Computed values

Interstitial H in LaNi3 (R-3m) was studied in r²SCAN, where its binding energy (BE) of one additional H atom equals 0.36 eV, its lattice volume expansion due to a single hydrogen interstitial equals 3.6 Å³ and its change in the cell's net magnetic moment due to a single hydrogen interstitial equals -0.89 μ_B. Within our DFT code (PBE-D3), SiMe(C(F)(F)C(F)(F)F)2(N(C)C(C)(C)C), 100 °C is found to have an energy of the transition state on the oxide of 0.23 eV, a reaction energy on oxide of -0.78 eV and a log (base 10) of the selectivity factor for oxide of 8.53. Within r²SCAN+rVV10, rhombohedral LuAlO3 (R3c) is found to have a crystallographic density Dx of 8.40 g/cc, an energy relative to competing phases of 53 meV atom⁻¹ and an atomization energy per atom of 7.01 eV atom⁻¹. Experiment gives LuAlO3 (perovskite, Pnma) a density of 8.34 g/cm³ (single crystal). Within r²SCAN+rVV10, tetragonal Rb2LiPS4 (P42/nnm) is found to have a crystallographic density Dx of 2.88 g/cc, an energy relative to competing phases of 103 meV atom⁻¹ and an atomization energy per atom of 3.46 eV atom⁻¹. Within r²SCAN, monoclinic Al2(CN2)3 (C2/m) is found to have a formation energy of -0.5 eV atom⁻¹. Within PBE, MgCu2-type BaPt2 is found to have a crystallographic density Dx of 13.49 g/cc, an energy relative to competing phases of -117 meV atom⁻¹, an atomization energy per atom of 5.09 eV atom⁻¹ and an electronic density of states at the Fermi level N(EF) of 0.56 per eV per atom. WS2 grown in a hydrogen ambient (10^−3.5 bar, 600 °C, anion share 0.3) with Ta at a doping level of 10^20.4 cm⁻³ and given a post-growth anneal at 425 °C was studied in HSE06 defect energies with mass action (remark: hydrogen from H2 or its compound with the anion, whichever gives it the lower chemical potential; an upper limit), where its compensating charge density (log10 of the value in cm⁻³) equals 12. Pt/Os(0001) at −2% strain, 285 °C was studied in RPBE harmonic vibrations, where its CO–metal stretching vibration frequency in the atop geometry equals 452 cm⁻¹. Within PBE, CsCl-type RhAl is found to have a crystallographic density Dx of 7.98 g/cc, an energy relative to competing phases of -340 meV atom⁻¹, an atomization energy per atom of 5.66 eV atom⁻¹ and an electronic density of states at the Fermi level N(EF) of 0.25 per eV per atom. In experiments on it, the density is 8.1 g/cm³ (X-ray). Within r²SCAN, Sr2SnO4 (Pbam) is found to have a formation energy of -2.6 eV atom⁻¹. Within r²SCAN+rVV10, the (100) surface plane of rocksalt ThP is found to have a specific surface energy of 1.1 J/m2. Within r²SCAN+rVV10, Rb2PoI6 (Fm-3m) is found to have an atomic volume of 44 Å3/atom. trigonal Tl2Pb3Cl12 (P-3) was studied in G₀W₀@r²SCAN, where its bandgap calculated with G0W0 equals 3.69 eV. Within r²SCAN, the (001) surface plane of tetragonal Pt2CuGa (P4/mmm) is found to have a WF of 4.4 eV. tetragonal NdRhSi (P4/nmm) was studied in r²SCAN, where its crystallographic density Dx equals 7.55 g/cc, its energy relative to competing phases equals 12 meV atom⁻¹ and its electronic density of states at the Fermi level N(EF) equals 0.49 per eV per atom. Within r²SCAN+rVV10, LaTaO2F4 (C2/m) is found to have an atomic volume of 16 Å3/atom. trigonal Sc4O4SeS (P-3m1) was studied in HSE06, where its calculated minimum vertical gap between the valence and conduction bands equals 2.81 eV. Within PBE, the (111) surface plane of CrB-type TaB is found to have a specific surface energy of 3.2 J/m2. CsCl-type TlI (Pm-3m) was studied in HSE06, where its calculated band gap equals 2.2 eV. In the lab, TlI (Cmcm) shows a band gap of 2.79 eV. Interstitial H (H_i) in triclinic CsS3 (P-1) was studied in the study of a defect (r²SCAN+rVV10, against HSE06's band edges), where its formation energy of the defect with the Fermi level at mid-gap, under growth conditions that favour it equals 1.18 eV. Within r²SCAN, cubic VNiSb (F-43m) is found to have a magnetic moment of 0.7 μ_B/atom. hexagonal TbTh2Al6 (P6/mmm) was studied in r²SCAN, where its crystallographic density Dx equals 6.45 g/cc and its electronic density of states at the Fermi level N(EF) equals 0.438 per eV per atom. Within r²SCAN, rhombohedral Sm2MgCF4 (R-3m) (remark: 4f moments left out) is found to have a magnetic moment of 0.0 μ_B/atom. InAs with a GaAs content of 47% and zinc doping of 10^19.3 cm⁻³, for a growth temperature of 500 °C and an anion share of 1 was studied in VASP (PBEsol with hybrid band edges) (remark: in holes, at the solubility limit), where its base-10 logarithm of the doping limit per cm³ equals 19.02.